amorphous Na2Si2O5, reaction Si-O + HF → Si-F + H-O of one molecule with one Si-O bond, at one 1.57 Å bond picked for a low transition state, with the attacked Si bonded to 4 O, and the leaving O to 1 Si and 3 Na at angles of 94°, 99° and 127° to the bond / transition-state theory on r2SCAN+rVV10 (remark: not checked against measurements; a learned potential made the glass; other bonds change too; includes the molecule's move from another atom, where it may react more easily; rough, as the saddle's unstable mode wasn't resolved; the attacked bond doesn't fully break; a higher saddle may lie on the way; no tunnelling or back reaction) / log10 of the attempt frequency in s⁻¹ at 25 °C, including the zero-point energy factor 12.3 / log10 of the attempt frequency in s⁻¹ at 400 °C, including the zero-point energy factor 12.5 / log10 of the attempt frequency in s⁻¹ at 900 °C, including the zero-point energy factor 12.7
indium zinc oxide (amorphous, 1 In per 2 Zn), Zn atom (bonded to 4 O at 1.92 to 2.16 Å), sample 4, generated by quenching, no defect introduced / r²SCAN (remark: such values missed their lab check; a learned potential made the glass) / ⁶⁷Zn C_Q 25.8 MHz / η_Q 0.75
clean AlN(0001)-2×2 with Al adatoms, neutral P atom on N's site, 1.00 nm² cell / r2SCAN+rVV10 (remark: includes a rearrangement of the surface) / Hirshfeld charge of the P atom (in the fourth atomic layer) -0.18 e
AlAs (F-43m) with Ge on 3.12% of the Al sites (6.8×10²⁰ cm⁻³), periodic array of neutral dopants, at the undoped r2SCAN lattice / r²SCAN (remark: not checked against measurements) / average relative lattice constant change expected on relaxing the supercell 0.115 % / linear lattice strain per unit dopant concentration 1.68 Å^3 / computed band gap change due to dopant-induced lattice strain alone 0.005 eV
hydroxylated m-HfO2(-111) with terminal and bridging OH coverages of 2.3 and 2.3 nm⁻², I atom (bonded to Ti) of intact adsorbed TiI4, at a coverage of 0.76/nm² / PBEsol ΔSCF on r2SCAN+rVV10 geometries (remark: not checked against measurements; a bond of the surface opens) / core-level I 3d5/2 binding-energy shift (relative to I bonded to Ti in gaseous titanium tetraiodide) -1.59 eV
reaction MoH2Cp2* → MoH2(Cp)* + (Cp)* on Mo(110) precovered with 1.1 (Cp) per nm², A = 1.75 nm² / harmonic transition-state theory on optB88-vdW//rev-vdW-DF2 (remark: the same calculation in rev-vdW-DF2 missed its lab check on clean surfaces' barriers; an adsorbate's ring lies on the surface, and has nearly left its metal; it may split as it lands; may be too fast, as any rise to the separated fragments isn't counted) / log10 of the rate constant of the forward reaction in s⁻¹ at 200 °C 11.1 / log10 of the rate constant of the forward reaction in s⁻¹ at 300 °C 11.5 / log10 of the rate constant of the forward reaction in s⁻¹ at 400 °C 11.7
siloxane-bridged α-quartz SiO2(0001), bare, surface Si atom (bonded to 4 O, and to N of the adsorbate; 0.1 Å above the adsorbate-free surface's top heavy atom) beside the adsorbed product of the step Hf(NEtMe)4 → Hf(NEtMe)3* + NEtMe*, at a coverage of 0.70/nm² / PBEsol ΔSCF on r2SCAN+rVV10 geometries (remark: its lab check passed, but had no case like this; the product may have lower forms) / Si 2p3/2 core ionization energy (relative to the vacuum level of the surface with no adsorbate, calibrated using one experimental peak) 108.13 eV / Si 2p3/2 BE shift from the substrate signal -0.61 eV
protonolysis reaction SnCl4(g) + PH3(g) → Sn(PH2)Cl3(g) + HCl(g) / transition-state theory with Eckart tunneling on PBE0-D3(BJ)//ωB97X-D3(BJ) (remark: the same calculation in ωB97M-V missed its lab check on rates) / log10(k_∞/cm³ molecule⁻¹ s⁻¹) at 100 °C -25.7 / log10(k_∞/cm³ molecule⁻¹ s⁻¹) at 200 °C -22.9 / log10(k_∞/cm³ molecule⁻¹ s⁻¹) at 300 °C -21.1 / log10(k_∞/cm³ molecule⁻¹ s⁻¹) at 400 °C -19.8